Calculated properties

| Compound | experiment | Theory | Remark | Real part of the refractive index | Double refraction |
|---|---|---|---|---|---|
| xenotime TbPO4 | refractive index 1.866 (at 589 nm, along c) | RPBE | of the electrons alone, at long wavelengths | 1.80 | 0.128 |